DFT results

GGA-PBE run on ordered Sn₀.₂Si₀.₃Ge₀.₅ in Cm, V_Ge⁰ (site 5 of 5), periodic cell with 30 atoms finished: average outward relaxation of the first-neighbor shell around the defect = -0.536 Å, maximum atomic displacement in the host lattice = 2.282 Å